Computed values

When a V_O–F complex near the m-HfO2(001)/a-SiO2 interface (m-HfO2 side of interface 1, defect-interface separation 1.5 Å) is calculated with HSE06 (remark: one site in one model; this method missed its lab check), the transition level above valence band of monoclinic HfO2 (+1/-1) is 4.92 eV.